Computed values

Calculations on cubic HfCrRuAl [F-43m] with PBEsol+DMFT yield a largest long-lived d-shell local moment in the paramagnetic state of 3.011 μB and a largest instantaneous d-shell magnetic moment of 3.319 μB.
Calculations on Ge substituting for Al in NiAs-type AlP [P63/mmc] (1 in 36) with r2SCAN (remark: doubtful) yield a density of states within about 0.4 eV of the Fermi energy of 0.173 states/eV per atom.
With PBEsol, we obtain for rhombohedral Sc4Pd2Al(0001) surface [R-3m] (7.3 Å slab) a theoretical band gap Eg of 0.00 eV.
With vdW-DF2, we obtain for Cs at the Ba position (Cs_{Ba}) (site 1 of 2) in monoclinic Ba2ZnO3 [C2/c] (1 out of 8) (remark: doubtful: it includes the strain energy of another functional's geometry) a substitution energy of 3.88 eV.
With rev-vdW-DF2, we obtain for a (100) slab of LaRhSb2 (film thickness ~13 Å, plane indexed on the ordered lattice) a density of states within about 0.2 eV of the Fermi energy of 0.640 states/eV per atom.
With HSE06, we obtain for monoclinic Rb5H3Cl2(100) surface [C2/m] (12.5 Å slab) an E_surf of 0.25 J/m².
Calculations on S at the N position (S_{N}) (next to 4 Sc) in rhombohedral ScAlN2 [R3m] (1 out of 16) with PBEsol yield a net spin magnetisation per cell of 1 μB and a largest atomic spin magnetic moment of 0.101 μB.
With HISS, we obtain for Sn3Si11C2 [P3m1] a density of states within about 0.4 eV of the Fermi energy of 0.056 states/eV per atom.
With HSE06, we obtain for a neutral B interstitial in Ca2Rh3As [R-3m] (24-atom cell, from the pure elements) (remark: doubtful: it includes the strain energy of another functional's geometry) a defect formation enthalpy ΔHf of 1.47 eV.
With r2SCAN, we obtain for Fe at the Cr position (Fe_{Cr}) in tetragonal V3Cr2 [I4/mmm] (1 out of 10) a density of states within about 0.4 eV of the Fermi energy of 1.045 states/eV per atom.
Calculations on tetragonal Ni2AgSi(110) surface [P4/mmm] (9.7 Å slab) with SevenNet-l3i5 (machine-learned potential) yield an E_surf of 1.06 J/m².
With optB88-vdW, we obtain for orthorhombic lanthanum cuprate a density of states within about 0.4 eV of the Fermi energy of 0.142 states/eV per atom.
Calculations on orthorhombic NbVMoSi2 [Cmmm] with LDA yield a density of states within about 0.4 eV of the Fermi energy of 0.748 states/eV per atom.
With PBEsol, we obtain for monoclinic Pb4O2SBr2(010) surface [C2/m] (6.1 Å slab) an ionisation energy of 4.99 eV.
Calculations on orthorhombic Ti3Pt2NiSi3(010) surface [Imm2] (12.2 Å slab) with r2SCAN+rVV10 yield an E_surf of 2.47 J/m².
Calculations on tetragonal Rb2PdH4 [I4/mmm] with r2SCAN yield a theoretical largest Eg near the Fermi energy of 2.946 eV and a theoretical ε(lowest unoccupied) − ε(highest occupied) of 2.946 eV.
With PBEsol, we obtain for MnPt5As [P4/mmm] a volume of 15.5 Å^3/atom.
Calculations on Mn at the Zr position (Mn_{Zr}) in rock-salt zirconium carbide (1 out of 16) with r2SCAN+rVV10 yield a density of states within about 0.4 eV of the Fermi energy of 0.141 states/eV per atom, a spin polarisation near the Fermi level of 4.56 %, a net spin magnetisation per cell of 2.821 μB and a largest atomic spin magnetic moment of 3.115 μB.
Calculations on orthorhombic Co2PdCu3Sn2 [Fmmm] with PBEsol (remark: doubtful) yield a magnetic moment of 0.13 μB/atom.
Calculations on Te at the Br position (Te_{Br}) in a sheet of NbS2Br2 (1 out of 12) with r2SCAN+D3(BJ)-ATM (remark: doubtful) yield an ionisation energy of 5.77 eV.
With PBEsol, we obtain for cubic neptunium nitride(001) surface [Fm-3m] (9.6 Å slab) a vacuum work function of 2.54 eV.
Calculations on half-Heusler ScNiBi(110) surface (4.4 Å slab) with LDA yield an ionisation energy of 4.09 eV.
Calculations on a (100) slab of Sr2NiO3Cl (around 8 angstroms thick, outermost nickel swapped out for manganese) with HSE12 yield a theoretical band gap Eg of 0.89 eV.
Calculations on Sr at the Bi position (Sr_{Bi}) in hexagonal Bi2Si3O9 [P63/m] (1 out of 4) with SevenNet-0 (machine-learned potential) yield a substitution energy of -2.61 eV.